Computed values

With HISS, we obtain for Cu on Hf's site in monoclinic HfO2 (space group P21/c) (net spin 2 μB at charge +1 and 1 μB at charge 0) (remark: the same atoms are lower as another defect; the spin is unsure; such values missed their lab check) a vertical optical emission energy, conduction band to defect, charge +1 before capture of 4.53 eV. With r²SCAN+rVV10, we obtain for the short-circuited TaC(111)/wz-AlN(0001)/TaC(111) heterostructure with each electrode terminated by its Ta plane (8 cation planes thick, rock-salt TaC strained to fit the film, abrupt single-domain model, at the interface that the polarization points toward) (remark: not checked against measurements) an interplanar distance from the film's interfacial cation layer to the nearest electrode plane of 2.38 angstrom, a buckling of the first electrode layer of 0.00 angstrom, a total Bader charge in the interface-side half of the electrode slab of 1.47 e/nm², an average Bader charge of the film's outermost N atoms of -2.40 e and a maximum N–cation rumpling at the film's termination (positive for N outward) of -0.61 angstrom. With r²SCAN+rVV10, we obtain for an isolated Mo atom on suspended defect-free single-layer h-BN, strained 6% biaxially in tension (adsorption site, 72-atom periodic sheet) a top filled electronic level, measured from the vacuum level on the side where the atom sits of -4.46 eV and an E$_{LUMO}$ − E$_{vac}$ (atom side) of -1.88 eV. With LDA on r²SCAN+rVV10 geometries, we obtain for niobium substituted on the hafnium site at the 180° domain wall on (100) in ferroelectric Pca2_1 HfO$_{2}$ (unflipped tetragonal distortion, zero polar-layer shift across the wall, q = +1, defect at x = 0, y = 0, z = 0 of the nonpolar parent cell, areal density 1/(51 Å²) on the wall, wall migration with oxygen remaining in the same tetrahedral hole) (remark: not checked against measurements; the fixed cell favours places midway through a step; depends on the cell's width; uncorrected for its images' field, which can attract the wall) an activation energy for the domain wall to step through the defect (easier direction) of 0.483 eV, an energy barrier for the DW to step through the point defect, hard direction of motion of 0.484 eV, an overall barrier to wall passage through the defect, lower-barrier direction of 0.483 eV and a highest overall energy barrier for domain-wall motion past the defect in the harder direction of 0.484 eV. Calculations on the Al(CH$_{3}$)Cl* fragmentation step giving AlCl* + CH$_{3}$* on an Mo(110) slab with rev-vdW-DF2 yield a length of the breaking Al-C bond in the transition state of 2.40 angstrom, an imaginary frequency of the transition state (magnitude, rigid slab) of 106 cm-1, a transition-state net Bader charge of the adsorbate of -0.40 e and a zero-point vibrational energy correction to the forward reaction barrier of -0.04 eV. With LAK on r²SCAN geometries, we obtain for an O atom (bonded to 2 In and 1 Zn; 3.17 Å from the defect) at an O vacancy (charge 0; the missing O was bonded to 1 Ga and 2 Zn; nearest metals Ga at 1.5 Å, Zn at 1.6 Å, Zn at 1.7 Å, Zn at 3.2 Å and Ga at 3.3 Å) in amorphous indium gallium zinc oxide with an atomic ratio of In:Ga:Zn = 1:1:2 (remark: such values missed their lab check; a learned potential made the glass) a C_Q(¹⁷O) of 2.60 MHz. With B2GP-PLYP-D3(BJ)//ωB97X-D3(BJ), we obtain for the gas-phase dissociation Si(CH2SiMe3)(OMe)3 → Si(CH2SiMe3)(OMe)2 + OCH3 (remark: not checked against measurements) an energy required to break the bond at T = 0 K of 5.22 eV. Calculations on W(CO)6 adsorbed on a full inhibitor layer of aniline (bound by aniline + OH* → C6H6N* + H2O; 4.5 per nm²), less one molecule per cell, on OH-terminated amorphous Al$_{2}$O$_{3}$ (7.2 OH nm⁻²) (1.11 nm² of surface per supercell) with transition-state theory on r²SCAN+rVV10 (remark: not checked against measurements; one patch of a glass that a learned potential made; the slab has a lower form; with estimated vibrations) yield an activation energy for molecular desorption from the Arrhenius equation at 250 °C of 0.37 eV, a log10(ν$_{des}$ / s⁻¹) for desorption of the intact molecule at 250 °C of 16.5, a decadic logarithm of the molecular desorption rate constant in s⁻¹ at 150 °C of 12.1 and a decadic logarithm of the molecular desorption rate constant in s⁻¹ at 250 °C of 13.0. Calculations on RuO4 adsorbed on hydroxylated monoclinic ZrO2(-111), with 4.5 bridging OH per nm² (coverage 0.75 per nm², intact) with r²SCAN+rVV10 (remark: a bond of the surface opens) yield a deformation energy of the substrate of 1.22 eV, an adsorbate deformation energy of 2.06 eV, an adsorbate-surface interaction energy relative to the deformed fragments of -4.72 eV, an E$_{ads}$,nl (nonlocal dispersion part of the adsorption energy) of -0.41 eV, a change in vibrational zero-point energy (ZPE) due to adsorption of 0.05 eV and a highest normal-mode wavenumber of the adsorbate in the harmonic approximation of 941 cm-1. With GGA-PBEsol, we obtain for wz-GaN with Hf and compensating vacancies on 18.8% and 6.25% of the cation lattice sites, respectively (stress-free, one Ga$_{36}$Hf$_{9}$N$_{48}$ SQS, most favourable unconstrained ferroelectric reversal path identified in a cell of 48 f.u.) (remark: not checked against measurements) a barrier height for polarization switching of 63.9 meV per formula unit. With RPBE//rev-vdW-DF2, we obtain for CH$_{2}$C* → CHC* + H* on Co(0001) (remark: not checked against measurements) a reaction energy with each species adsorbed separately of -0.03 eV. With r²SCAN on r²SCAN+rVV10 geometries, we obtain for a surface Al atom (bonded to 6 Ru and 3 Al, and to O of the adsorbate; 0.1 Å above the adsorbate-free surface's top heavy atom) beside intact adsorbed EtCOOH on RuAl(110) (clean surface) (at a coverage of 1.00/nm²) an Al Bader charge (ground state) of 1.93 e and a final-state partial charge on Al from Bader analysis, including the charge of the core hole of 0.74 e. Calculations on the densely packed step exposing a triangular microfacet (step B) on the (111) facet of NiSi$_{2}$ (fluorite phase, stoichiometric monolayer step from vicinal (110), unreconstructed 4.4 Å terraces topped by an intact Si-Ni-Si triple layer, PBEsol-preferred edge termination at the middle of the chemical potential range, its most undercoordinated atom Ni with 6 neighbors) with RPBE on rescaled PBEsol geometries (remark: such dipoles came out smaller than the few measured ones) yield a step dipole moment per repeat unit (positive when it reduces the work function) of -0.023 D. Calculations on an isolated pair of neutral Be and Ne atoms (lowest electronic state found, head-on collision, by centre-of-mass energy) with scalar-relativistic r²SCAN (remark: not checked against measurements) yield a minimum approach distance at an energy of 1000 eV of 0.1995 angstrom and a minimum approach distance at an energy of 3000 eV of 0.1051 angstrom. Calculations on the reaction Ni(dmap)* → Ni(CH3N(CH2)CH2CH(CH3)O)* + H* on Ni(111) (dmap: 1-dimethylamino-2-propoxide) with optB88-vdW//rev-vdW-DF2 (remark: this method puts whole depositions too far uphill) yield a reaction energy with each species adsorbed separately of 0.12 eV. With HSE06 + transition-state theory with r²SCAN prefactors, we obtain for V_O in a-In-Zn-O (In:Zn = 5:1) (number of atoms: 174, sample index: 2) (remark: a learned potential made the glass; not checked against measurements) a log10(D [cm²/s]) (q = +2, T = 100 °C) of -15.2, a log10(D [cm²/s]) (q = +2, T = 200 °C) of -12.6, a log10(D [cm²/s]) (q = +2, T = 300 °C) of -10.9 and a log10(D [cm²/s]) (q = +2, T = 400 °C) of -9.8. Calculations on interstitial Mg in tetragonal PbTiO3 (space group P4mm) with r²SCAN with HSE06 band edges (remark: a lower state may be missing) yield a zero-phonon transition energy for hole capture by the q = +1 defect of 2.83 eV, a Franck–Condon shift for hole capture at charge +1 of 1.02 eV, a mean energy of the phonons coupled to hole capture by a centre of charge +1 of 82 meV, a Huang–Rhys factor (lower bound) for hole capture in the +1 charge state of 12.4, a ΔE$_{b}$ (classical, nonradiative hole capture, q = +1) of 0.81 eV and a photoluminescence linewidth at room temperature for recombination of a valence-band hole with the defect in charge state +1 of 0.71 eV. Calculations on an O atom (of a hydroxyl; neighbours Ga at 1.89 Å (which has 4 O), Ga at 1.89 Å (4 O); H at 1.005 Å; 1.0 Å from the defect) at interstitial H (charge +1; as a hydroxyl; nearest metals Ga at 2.4 Å, Zn at 2.6 Å, Ga at 2.6 Å, Ga at 3.1 Å and Zn at 3.1 Å) in InGaZnO$_{4}$ (amorphous) with HSE06 ΔSCF on r²SCAN geometries (remark: a learned potential made the glass; without the cell's charged background, about 0.2 eV higher per unit of positive charge) yield a ΔBE(O 1s) relative to the O mean in the defect-free film of 2.41 eV. Calculations on the gas-phase dissociation Ir(acac)(CO)2 → Ir(CO)2 + acac (acac: acetylacetonato) with B2GP-PLYP-D3(BJ)//ωB97X-D3(BJ) (remark: not checked against measurements) yield an energy required to break the bond at T = 0 K of 4.78 eV. Calculations on the aqueous cleavage of the Si-H bond of Si(OSiH3)3-H (a cluster model of silicon's native oxide) by HF with acetic acid (associative mechanism, 3 additional explicit waters, preformed etchant complex at 1 mol/L) with r²SCAN-D4/SMD//B3LYP-D4 (remark: this method missed its lab check; the change with temperature is unreliable) yield a log10 of the Eyring rate constant per bond (s⁻¹) at 80 °C and 1 M preassociated etchant of 1.7. Calculations on the reaction [C2H5O]* + Mo(PhEt)2 → [C2H5O]Mo(PhEt)* + PhEt (Mo(PhEt)2 = bis(ethylbenzene)molybdenum) at a full inhibitor layer of ethanol (bound by EtOH → C2H5O* + ½ H2; 6.7 per nm²) on clean (100)-oriented TiN surface (1.78 nm² surface unit cell, gas-phase pressure of 10 Pa) with transition-state theory on optB88-vdW//r²SCAN+rVV10 (remark: not checked against measurements; from a constrained structure, not a true saddle; its electronic state is in doubt; with estimated vibrations) yield a log10 of the forward rate constant from the adsorbed state (s⁻¹) at 250 °C of -20.4. Calculations on La-doped monoclinic HfO$_{2}$ (P21/c) with La on 6.25% of cation sites and charge-compensating vacancies on 1.56% of O sites (on a (111) polar-phase template at -3% epitaxial strain, in its own energetically favored orientation, one Hf$_{30}$La$_{2}$O$_{63}$ quasirandom configuration) with r²SCAN+rVV10 yield a V per cation of 34.03 Å³ and an average in-plane normal stress, (σ$_{1}$ + σ$_{2}$)/2, tension positive of -7.9 GPa. Calculations on the gas-phase ion-pair formation e⁻ + Ni(iPr-amd) → Ni⁻ + iPr-amd⁺ (rearranged) + e⁻ (iPr-amd: N,N'-diisopropylacetamidinato) with B2GP-PLYP-D3(BJ)//ωB97X-D3(BJ) (remark: not checked against measurements) yield a thermodynamic threshold (T = 0 K) of 7.83 eV. With r²SCAN, we obtain for ruthenium replacing nitrogen in orthorhombic MoN (space group Pnma, #62) a Ru Bader charge of -0.61 e, a μ(Ru) of 0.0 μB, a relaxation volume of 13.8 Å³, a minimum Ru-Mo distance of 2.29 angstrom and a minimum Ru-N distance of 2.87 angstrom. Calculations on the helium–molybdenum neutral-atom pair in isolation (spin-polarized (unrestricted), lowest state found) with scalar-relativistic r²SCAN yield a total spin squared ⟨S²⟩ at an interatomic distance of 2.2 Å of 12, a total spin squared ⟨S²⟩ at an interatomic distance of 2.4 Å of 12, a total spin squared ⟨S²⟩ at an interatomic distance of 2.6 Å of 12, a total spin squared ⟨S²⟩ at an interatomic distance of 2.8 Å of 12 and a total spin squared ⟨S²⟩ at an interatomic distance of 3 Å of 12. With PBEsol on r²SCAN geometries, we obtain for vacancy-assisted ruthenium migration in hexagonal TiB$_{2}$ (space group P6/mmm, #191) (substitutional on the Ti site, paired with V_Ti) (remark: not checked against measurements; may not be converged with the cell's size) a binding energy of the solute–vacancy pair (positive values mean binding) of 0.78 eV. With r²SCAN, we obtain for an O atom (bonded to 3 Ga; 3.55 Å from the defect) at an O vacancy holding two H (charge +2; as one H on metal and a hydroxyl; the missing O was bonded to 3 Ga; nearest metals Ga at 1.8 Å, Ga at 1.9 Å, Ga at 2.4 Å, Ga at 3.1 Å and Ga at 3.5 Å) in amorphous Ga2O3 (remark: not checked against measurements; a learned potential made the glass; without the cell's charged background, about 0.2 eV higher per unit of positive charge; with the core hole its sign may differ) an initial-state O 1s core-level binding energy shift relative to the O average in the defect-free film of 0.44 eV and an O 1s binding energy shift without final-state effects, relative to the same atom in the absence of the defect of 0.18 eV. With HSE06-D3(BJ)//r²SCAN+rVV10, we obtain for the etch step (*Si)SiH3 + H(g) → *Si• + SiH4(g) (H• breaking the last Si-Si back bond; once the site has reacted with 2 H2) on hydrogen-terminated silicon (110) with one Si-H bond per top-layer atom (simulation box with 1.25 nm² in-plane area) (remark: its k-points omit Γ, so the gap may be too wide; may include the relief of strain in an etched pit) a computed thin-slab band gap including surface states after the reaction step and removal of any gaseous product of 1.45 eV, a highest occupied eigenvalue of the reacted slab, referenced to the vacuum level, with no gas-phase products present of -5.11 eV and a lowest unoccupied energy level of the slab relative to vacuum after the reaction step and removal of any gaseous product of -3.66 eV. With LAK, we obtain for orthorhombic NiSi$_{2}$P$_{3}$ (space group Imm2, #44) (after r2SCAN structural relaxation, unit cell with a < c < b) a ⟨v$_{F}$⟩ of 4.75 ×10⁵ m/s. Calculations on the Σ27 (115)[1-10] symmetric tilt grain boundary in fluorite CoSi2 with GGA-PBEsol (remark: not checked against measurements; may include another fault beside the boundary; a lower structure may exist) yield a work of separation per unit area of 4.02 J/m^2. Calculations on a Zn atom (bonded to 4 O; 3.92 Å from the defect) at an O vacancy (charge +2; the missing O was bonded to 4 Zn; nearest metals Zn at 2.4 Å, Zn at 2.5 Å, Zn at 2.5 Å, Zn at 2.6 Å and Zn at 2.8 Å) in amorphous In-Zn oxide (In:Zn = 1:3) with LAK on r²SCAN geometries (remark: such values missed their lab check; a learned potential made the glass) yield an electric quadrupole interaction constant C_Q(⁶⁷Zn) of -17.4 MHz. With r²SCAN, we obtain for the 12 non-hydroxyl O atoms (those within 4 Å of the defect) at interstitial H (charge +1; as a hydroxyl; nearest metals In at 2.6 Å, In at 2.6 Å, In at 2.9 Å, In at 3.0 Å and In at 3.2 Å) in In$_{2}$O$_{3}$ (amorphous) (remark: not checked against measurements; a learned potential made the glass; without the cell's charged background, about 0.2 eV higher per unit of positive charge) a mean initial-state ΔE$_{B}$(O 1s) relative to the same atoms with no defect of 0.11 eV.